Calculated properties

Zr3Cu4Ga4 (Immm, #71) was studied in r2SCAN, where its modulus of rigidity equals 76 GPa and its tensile modulus equals 191 GPa.
Within r²SCAN+rVV10, HgInAsSe (R3m, #160) is found to have a phonon mean free path at 50% cumulative lattice thermal conductivity at 300 K (BTE, r2SCAN) of 11.1 nm and a four-phonon contribution to the total scattering rate of heat-carrying phonons at 300 K (BTE, r2SCAN) of 38.7 %.
Within r²SCAN+U, BaNi4O8 (R-3m, #166) (remark: without LO-TO splitting) is found to have a highest-frequency Γ mode without LO–TO splitting of 650 cm^-1.
Within r2SCAN, the (10-12) surface of K3I2Br (P-3m1) is found to have an ionisation energy of 5.9 eV.
Within r2SCAN, the (101) ordered CuIn0.5Ga0.5S2 surface (I-4, #82) is found to have a surface energy σ of 0.5 J m⁻².
Ti6ON5 (C2/m, #12) was studied in r2SCAN, where its net magnetic moment μ equals 0.0 μB per atom.
Within B3LYP, LiAlTe2 (I-42d, #122) is found to have a theoretical Eg^dir of 3.63 eV, a theoretical band gap in the presence of spin-orbit coupling of 3.36 eV, a volumetric mass density of 3.85 g/cm³ and a ΔE vs. competing phases of -63 meV atom⁻¹.
Within r2SCAN, the (061) ScGe2 surface (Cmcm, #63) (remark: perhaps lowered by a distortion) is found to have a surface energy σ of 1.2 J m⁻².
Ti4BN2 (Cmcm, #63) was studied in r²SCAN with the coupling to phonons, where its γ (r2SCAN, with SOC correction if any) equals 7.32 mJ/(mol K²).
the (11-3) monoclinic Li2SnO3 surface was studied in r2SCAN, where its surface energy σ equals 1.1 J m⁻².
Within r2SCAN, the (110) Ba3LaAu4 surface (P4/mmm, #123) is found to have a surface energy σ of 0.6 J m⁻².
BaMgIn3 (I-4m2) was studied in r2SCAN, where its incompressibility equals 40 GPa.
Within r2SCAN, Y2FeC2 (C2/m) is found to have a site magnetic moment (max.) of 2.01 Bohr magnetons, a magnetization of 0.00 T, a modulus of the electron spin polarization P(EF) of 0.00 % and an energy by which FM order is favored over the best competing order of -146 meV per magnetic atom.
Within Meep, on r²SCAN, ScAgGe (P-62m, #189) is found to have a WGP ER (λ = 365 nm) of 28.8 dB and a pass-axis transmittance of the wire grid at 365 nm of 66 %.
Within r2SCAN, Fe10GaAl5 (I422) (remark: the magnetic order is undecided) is found to have a site magnetic moment (max.) of 2.68 Bohr magnetons, a magnetization of 1.37 T, a modulus of the electron spin polarization P(EF) of 34 % and an energy by which FM order is favored over the best competing order of 3 meV per magnetic atom.
Within HSE06, Cd2GeO4 (Pnma, #62) is found to have a net magnetic moment μ of 0.0 μB per atom.
Sc4GeTe3 (R3m, #160) was studied in r²SCAN+rVV10, where its V/N equals 24 A^3/atom.
LiGaS2 (Pna21) (gap: G0W0, wavelength: 589, thickness: 500) was studied in r2SCAN, where its theoretical Kane parameter Ep for the transition across the lowest direct bandgap equals 3.13 eV.
Within r2SCAN, kesterite-type Cu2ZnGeS4 is found to have a lattice thermal conductivity along the a axis at 300 K from the Boltzmann transport equation with r2SCAN of 8.24 W/mK, a phonon thermal conductivity along b at 300 K from r²SCAN Boltzmann transport calculations of 8.24 W/mK, a lattice contribution to the c-axis thermal conductivity at 300 K from Boltzmann transport theory at the r2SCAN level of 8.21 W/mK, a phonon mean free path at 50% cumulative lattice thermal conductivity at 300 K (BTE, r2SCAN) of 156.4 nm, an average lattice thermal conductivity κL at 300 K without isotope scattering (Boltzmann transport equation, r2SCAN) of 8.31 W/mK and a four-phonon contribution to the total scattering rate of heat-carrying phonons at 300 K (BTE, r2SCAN) of 13.2 %.
Within r2SCAN, ν-DyBO3 is found to have an incompressibility of 113 GPa.
ScInTe2 (R-3m) was studied in r2SCAN, where its phonon mean free path at 50% cumulative lattice thermal conductivity at 300 K (BTE, r2SCAN) equals 6.2 nm and its four-phonon contribution to the total scattering rate of heat-carrying phonons at 300 K (BTE, r2SCAN) equals 23.3 %.
Within r2SCAN, Sc4MgIn3 (Pmma) is found to have a ΔHf of -0.4 eV/atom.
Within r2SCAN, the (212) Ti2NbBi surface (P42/mmc, #131) is found to have a work function φ of 3.7 eV.
Li2ZnSnSe4 (I-4) (temperature: 300) was studied in Boltzmann equation in r²SCAN+rVV10, where its r2SCAN BTE lattice thermal conductivity at 300 K, averaged over x, y and z equals 6.80 W/mK, its r2SCAN BTE phonon thermal conductivity κph in the direction of poorest heat conduction at 300 K equals 6.17 W/mK, its κL anisotropy (max/min) at 300 K from the r²SCAN phonon BTE equals 1.31, its mode-averaged phonon linewidth normalized by frequency at 300 K in r2SCAN with van der Waals corrections equals 1.5 % and its off-diagonal share of the lattice thermal conductivity at 300 K from r2SCAN Boltzmann transport equals 0.99 %.